Simulation summary

Q: What does r2SCAN give for ScHfCu₆ (space group Pmm2)?
A: The states at Fermi level with spin-orbit coupling is 0.43 per eV per atom and the cohesive energy with spin-orbit coupling is 4.34 eV/atom.

Q: What does r2SCAN+U+rVV10 give for KGe2VCl8 (space group P-1)?
A: The mean Bader basin volume (K) is 22.6 Å³, the mean Bader basin volume (Ge) is 18.6 Å³, the mean Bader basin volume (V) is 9.2 Å³ and the mean Bader basin volume (Cl) is 29.4 Å³.

Q: What does r2SCAN give for CaLaPd₂Pt₆B₂ (space group P6/mmm)?
A: The nearest neighbours (Pt–B) is 2.18 Å, the nearest neighbours (Pd–Pt) is 2.78 Å, the nearest neighbours (Ca–Pt) is 3.12 Å and the nearest neighbours (La–Pd) is 3.15 Å.

Q: What does r2SCAN give for V₁₄WMo (space group Cmmm)?
A: The states at the Fermi level is 1.17 per eV per atom.